Simulation summary

RaRhAl$_4$ (space group P4/nbm), (0 0 1) surface by r²SCAN → E$_{vac}$ − E$_F$ 1.93 eV
Sr$_2$PdO$_3$ (space group Immm) by r²SCAN → theoretical bandgap 0.58 eV
Hg$_2$Mo$_3$Br$_8$ (space group P$\bar{1}$) by r²SCAN+rVV10 → modulus of elasticity in shear 6 GPa, elastic modulus (E) 16 GPa
anti-K2NiF4-type Ca$_4$As$_2$O by r²SCAN+rVV10 → magnetic moment 0.00 μB per atom
LuScSeS (space group R3m) by r²SCAN → theoretical bandgap 0.00 eV
Cr$_9$Si$_2$O$_{15}$(CH$_3$)$_2$(BO$_3$) (space group P$\bar{1}$) by r²SCAN+U+rVV10 → mass per unit volume 3.23 g/cm³, E$_{hull}$ (compound itself excluded from the hull) 55 meV per atom
Y$_3$Pt$_4$ (space group R$\bar{3}$), (14$\bar{5}$0) surface by r²SCAN → E$_{vac}$ − E$_F$ 3.63 eV
Na$_5$TlC$_{12}$(BH$_4$)$_2$ (space group P$\bar{3}$m1) by r²SCAN+rVV10 → enthalpy of formation -0.16 eV/atom
Al$_3$BC$_3$ (space group P6$_3$/mmc) by r²SCAN → theoretical bandgap 2.14 eV
BeAl2SnAs4 (space group I-4) by r²SCAN+rVV10 → magnetic moment 0.00 μB per atom
RbCu$_{15}$ZnBe$_7$Ge$_8$Te$_{32}$ (space group P1) by HSEsol → mass per unit volume 5.86 g/cm³
Li$_8$Hf$_3$TiN$_8$ (space group Pm) by r²SCAN → magnetic moment 0.00 μB per atom
Nb$_3$S$_4$ (space group P$\bar{1}$), (0 1 1) surface by r²SCAN+rVV10 → surface energy 0.66 J m-2
Hf2TiTe2 (space group I4/mmm) by r²SCAN+D4 (remark: the magnetic order is undecided) → largest site-resolved magnetic moment 1.19 μB, μ_0M_s 0.00 T, magnitude of the spin polarization at the Fermi level 0.00 %
NbGaAl (space group Imm2) by r²SCAN → modulus of elasticity in shear 27.7 GPa, elastic modulus (E) 77.7 GPa
(NH4)6Tl3Mg8RuF27 (space group P1) by HSE06 → theoretical E$_g$^dir 4.22 eV, theoretical band-gap energy (incl. SOC) 4.05 eV, E$_{hull}$ (compound itself excluded from the hull) 41 meV per atom